| formula | system | functional | deformation energy of the surface [eV] | deformation energy of the adsorbate [eV] | interaction energy of the deformed adsorbate and surface [eV] | nonlocal dispersion term of the adsorption energy [eV] |
|---|---|---|---|---|---|---|
| acetone adsorbed on α-cristobalite SiO2(101) with 4.9 single silanols per nm² | coverage 0.61 × 10¹⁴ cm⁻², molecular state | r²SCAN+rVV10 | 0.29 | 0.03 | -1.17 | -0.22 |